a mean-field microkinetic model on r2SCAN+rVV10//rev-vdW-DF2 (worse than guessing on published processes) predicts that thermal ALD, film: Ti₅Si₃, starting surface: Ti₅Si₃(0001), mixed Si/Ti termination, pulse sequence: Ti(CH₃)Cl₃, Si₂Cl₆, H₂ (doses: 10 Pa for 2 s then 100 Pa for 10 s then 100 Pa for 10 s, with 5 s purges) (remark: this model missed its lab check; growth from the precursor alone may be false; the model has no sink for the precursor's carbon, so any that stays limits growth; some by-products' volatility is assumed; saturation is unsure, as dense layers rebuild the surface; no growth of Ti5Si3, with solid TiC favoured; that may be false, as this functional puts deposition too far uphill; the outcome rests on a by-product's vapour pressure, which is very unsure) has a net growth per cycle of silicon at a deposition temperature of 200 °C of 0.00 atoms/nm² and a net growth per cycle of titanium at a deposition temperature of 200 °C of 0.00 atoms/nm². r2SCAN+rVV10 gives OH adsorbed on GaN(10-10), with one OH on each top Ga and one H on each top N (adsorbed without dissociation, 1.01/nm²) (remark: at best metastable, as a reacted form is lower in r2SCAN+rVV10) a substrate deformation energy E_def,sub of 0.12 eV, an adsorbate strain energy (distortion/interaction analysis) of 0.01 eV, an interaction energy between the distorted adsorbate and distorted surface of -0.73 eV, an adsorption energy contribution from nonlocal vdW correlation of -0.10 eV, an adsorption ΔZPE of 0.09 eV and a highest harmonic vibrational frequency of the adsorbate of 3248 cm⁻¹. RPBE predicts that interfacial diffusion of Ti at the Ir(111)/α-quartz SiO₂(0001) coincidence interface with O termination (13:4 surface unit cells, twist angle 13.9°, in-plane strain in SiO₂ of -0.4% and -0.4%) (remark: the same calculation in r2SCAN missed its lab check; an idealized interface) has a migration energy of the substitutional titanium–iridium vacancy complex along [1̄01] of 2.57 eV, a migration energy of the substitutional titanium–iridium vacancy complex along [12̄1] of 2.57 eV, an Em(Ti_i) along [1̄01], interstitial or interstitialcy of 1.87 eV and an Em(Ti_i) along [12̄1], interstitial or interstitialcy of 1.87 eV. r2SCAN + T-matrix and Boltzmann transport predicts that Cr on Mg's site in MgO [Fm-3m] (neutral, 4 unpaired electrons, 1e20 defects/cm³) (remark: this method missed its lab check; leaves out scattering by the defect's spin or reorientation) has an average inverse phonon lifetime due to defects at 2 THz of 720 ns⁻¹, an average inverse phonon lifetime due to defects at 3 THz of 180 ns⁻¹, an average inverse phonon lifetime due to defects at 4 THz of 100 ns⁻¹, an average inverse phonon lifetime due to defects at 6 THz of 120 ns⁻¹, an average inverse phonon lifetime due to defects at 8 THz of 73 ns⁻¹ and an average inverse phonon lifetime due to defects at 12 THz of 75 ns⁻¹. ωB97M-V with measured sublimation enthalpies predicts that the reaction Ni(tmeda)Cl2(g) → Ni(s) + tmeda(g) + Cl2(g) (tmeda: tetramethylethylenediamine) (remark: this method missed its lab check) has a ΔrH(298 K) of 3.09 eV. r2SCAN+rVV10 gives (Zn, Mo)-codoped w-GaN with Zn on 37.5% and Mo on 12.5% of cation sites (zero external stress, random alloy modelled by one Ga₂₄Zn₁₈Mo₆N₄₈ SQS) (remark: not checked against measurements) a cell parameter a of 3.233 Å and a unit-cell parameter c of 5.231 Å. HISS predicts that an unsaturated bond on a Ge atom bonded to three other Ge atoms, close to the interface of GeO₂ on Ge(001) (1.5 Å into the Ge from interface 2, total charge -1, reaction: Ge-H + H in a bond of the channel → bare Ge + H2) (remark: one path at one site in one model; the bonds that change differ from those named; may include a change elsewhere in the stack; the products have a lower arrangement; not checked against measurements) has an energy of the final state relative to the neutral dangling bond alone, H2 in the gas and an electron at the conduction edge of Ge of -0.25 eV. r2SCAN+rVV10 gives the reaction O-H* + Si2Cl6 + H2O → O-Si(SiCl3)Cl2* + HCl + H2O (first ligand exchange; SiCl3 = trichlorosilyl) on α-cristobalite SiO2(101) with 4.9 single silanols per nm² (1.63 nm² cell) a slab HOMO energy vs. vacuum before reaction of -8.31 eV, a slab LUMO energy relative to vacuum before the reaction step of -1.60 eV, a highest occupied level of the slab relative to the vacuum level after the reaction and removal of any gaseous product of -7.85 eV and an energy of the slab's lowest unoccupied state relative to the vacuum level after reaction and removal of any gas-phase product of -1.72 eV. r2SCAN + one-dimensional multiphonon theory with HSE06 coupling gives interstitial H in wurtzite BeO [P63mc] (net spin 0 μB at charge +1 and 1 μB at charge 0, in a metastable form at charge +1) (remark: one charge is never the lowest (negative U); one vibration describes it poorly; from an extrapolated curve; near or past the s-wave limit, so it only shows fast capture; such values missed their lab check badly, and real capture can be far faster) an electron capture cross section by direct multiphonon emission at 300 K for the defect in charge state +1 of 3e-13 cm². PBEsol ΔSCF on r2SCAN+rVV10 geometries gives an O atom (bonded to C and Hf, and to Ru of the surface) of intact adsorbed Hf(MeCp)2Me(OMe) on 0.25 ML O(hcp)/Ru(0001)-(2×2) (surface coverage 0.57 nm⁻²) (remark: not checked against measurements; at best metastable, as a reacted form is lower) a core-level O 1s binding-energy shift (relative to O bonded to C and Hf in gaseous Hf(MeCp)2Me(OMe), after adding the adsorbate-free surface's work function) of -0.47 eV. HSE06 hybrid DFT predicts that W replacing Al in α-aluminum(III) oxide [R3̄c, #167] (N↑ − N↓ equivalent to 1 μB at q = -2 and 0 μB at q = -3) (remark: one charge is never the lowest (negative U); a lower state was found) has a configuration coordinate displacement ΔQ for the -2/-3 transition of 4.58 amu^½ Å and a largest atomic displacement between the -2 and -3 charge states of 0.63 Å. r2SCAN ΔSCF on r2SCAN+rVV10 geometries predicts that a surface Y atom (bonded to 5 O, and to O of the adsorbate; 1.4 Å below the adsorbate-free surface's top heavy atom; one of 3 alike) beside reacted HCOOH (split into CHO2 (on Y) and H (on O)) on fluorinated bixbyite Y₂O₃(111) with a bridging fluorine density of 3.1 × 10¹⁴ cm⁻² (surface coverage 0.52 nm⁻²) (remark: its lab check passed, but had no case like this; its calibration, in a metal, may not carry over; other products may be lower; less sure for a transition metal in a compound) has an Y 3d5/2 binding energy (referenced to the vacuum level of the adsorbate-free surface, calibrated to one measured line) of 161.49 eV. ωB97X-D3(BJ) predicts that gaseous Nb(O)HEt2 (name: diethylhydridooxoniobium) has a H-Nb-O bond angle of 108 degrees. r2SCAN meta-GGA predicts that a Zn atom (bonded to 4 O; to 5 O without the defect; 3.41 Å from the defect) at an O vacancy (charge +2; the missing O was bonded to 2 Ga and 1 Zn; nearest metals Ga at 1.4 Å, Zn at 2.2 Å, Ga at 2.5 Å, Zn at 2.7 Å and Zn at 2.8 Å) in non-crystalline In–Ga–Zn oxide with [In]:[Ga]:[Zn] = 2:1:3 (remark: such values missed their lab check; a learned potential made the glass; includes a lasting rearrangement of the glass) has a ⁶⁷Zn quadrupolar coupling constant C_Q of 28.2 MHz and an EFG asymmetry parameter η of 0.23. PBEsol on rescaled r2SCAN geometries gives an added chlorine atom in amorphous Ta₄N₅ (one simulation cell, energetically preferred site, four Ta atoms at 2.41, 2.74, 2.81 and 2.99 Å, ZPE neglected) (remark: not checked against measurements; a most stable site has a host atom moved to another place, and a lower one may have been missed; a learned potential made the glass) a lowest site solution energy per atom referenced to gaseous Cl₂ of -1.65 eV. rev-vdW-DF2 predicts that the band of the bend of OH bonded to Ga (one mode per cell) at the reacting site after the step O-SiH2(NHtBu)* + H2O → O-SiH2(OH)* + tBuNH2 (earlier: SiH2(NHtBu)2 binds at O-H and loses NHtBu as tBuNH2) on amorphous InGaZnO₄ surface carrying 6.9 × 10¹⁴ OH/cm² (1.2 nm² surface cell) (remark: not checked against measurements; one small patch, and a learned potential made the glass; the product may have lower forms) has an infrared band strength per cell for out-of-plane polarisation of 9.4 km/mol. r2SCAN+rVV10 predicts that the short-circuited CoSi₂/o-Hf₀.₅Zr₀.₅O₂/CoSi₂ heterostructure (polar Pca2_1 phase, Si-terminated electrodes, all layers (001)-oriented) (8 cation planes thick, ordered alloy, fluorite-type CoSi2 strained to fit the film, abrupt single-domain model, polarization counted from cubic fluorite, with 1/2 N added for each outermost cation at its top interface, polarized away from the top interface) (remark: not checked against measurements; the electrode is strained by up to 5.1%) has a P⊥(mid-film)/P⊥(bulk) of 106 %. ωB97M-V//ωB97X-D3(BJ) gives gaseous SiF3(hmds) (name: (bis(trimethylsilyl)amino)trifluorosilane) (remark: the ion is at best metastable) a Si-centred 3p character of the orbital holding the additional electron in the structurally relaxed anion of 41 %, a Si-centred 3s character of the orbital holding the additional electron in the structurally relaxed anion of 28 %, a F-centred 2p character of the orbital holding the additional electron in the structurally relaxed anion of 19 %, a fraction of the relaxed anion's excess-electron orbital outside the occupied free-atom shells of 6 % and a r.m.s. radius of the attached electron's orbital in the geometry-optimised anion of 1.8 Å. DD-PBE0 on HSE06 geometries gives Mg replacing Si adjacent to Mg replacing Si in 4H-carborundum (4H polytype, charge +1, spin 5/2, on the hexagonal site of Si and the quasi-cubic site of Si, about Cs symmetry, nucleus: C with 2 Si at 1.81 to 1.82 Å and 2 Mg at 2.06 to 2.08 Å, with the most spin) an A_iso(¹³C) of 7.07 MHz, a b(¹³C) (where A∥ = a + 2b) of 9.51 MHz and a spin-up minus spin-down electron count in the atom's Voronoi cell of 0.645 electrons. r2SCAN meta-GGA predicts that an In atom (bonded to 6 O; 3.32 Å from the defect) at interstitial H (charge +1; as a hydroxyl; nearest metals Zn at 2.3 Å, Ga at 2.4 Å, In at 2.6 Å, Ga at 3.0 Å and In at 3.0 Å) in amorphous In-Ga-Zn oxide (In:Ga:Zn = 3:2:1) (remark: not checked against measurements; a learned potential made the glass; without the cell's charged background, about 0.2 eV higher per unit of positive charge; with the core hole its sign may differ) has an In 1s BE shift (initial state only) vs. mean In BE of the defect-free film of -0.15 eV and a change in the atom's initial-state In 1s binding energy on introducing the defect of -0.05 eV. RPBE on r2SCAN geometries predicts that vanadium interstitial migration in cubic ruthenium monosilicide (RuSi) [Pm3̄m, #221] (remark: not checked against measurements) has a true interstitial energy above the ground-state configuration on a host lattice site of 0.16 eV. r2SCAN on HSE06 geometries predicts that Sn on In's site next to interstitial O in bixbyite In2O3 [Ia-3] (charge 0, spin 1/2, on the In site with 6 O at a mean 2.19 Å, about C1 symmetry, nucleus: In with 6 O at 2.12 to 2.28 Å, 2.53 Å from the atom with the most spin) (remark: this charge is never the stable one) has a ¹¹⁵In nuclear quadrupole coupling constant of 157 MHz and a spin-up minus spin-down electron count in the atom's Voronoi cell of 0.003 electrons. HSE06 on r2SCAN geometries predicts that an O atom (bonded to 2 Ga and 2 Zn; 2.92 Å from the defect) at an O vacancy (charge 0; the missing O was bonded to 2 Ga and 1 Zn; nearest metals Ga at 1.4 Å, Ga at 1.7 Å, Zn at 2.1 Å, Ga at 3.5 Å and Ga at 3.8 Å) in amorphous Ga-Zn oxide (Ga:Zn = 2:1) (remark: such values missed their lab check; a learned potential made the glass; the sign means little, as η is near 1) has a nuclear quadrupole coupling constant C_Q of ¹⁷O of 3.11 MHz. detailed balance with unit sticking on RPBE//rev-vdW-DF2 gives RuO3 adsorbed on Al/Ru-terminated RuAl(110) (remark: the same calculation in rev-vdW-DF2 missed its lab check on binding energies; some starts fell apart, so it may be short-lived) a log₁₀ of the desorption rate coefficient in s⁻¹ at 200 °C of -22.9, a log₁₀ of the desorption rate coefficient in s⁻¹ at 300 °C of -15.8 and a log₁₀ of the desorption rate coefficient in s⁻¹ at 400 °C of -10.8.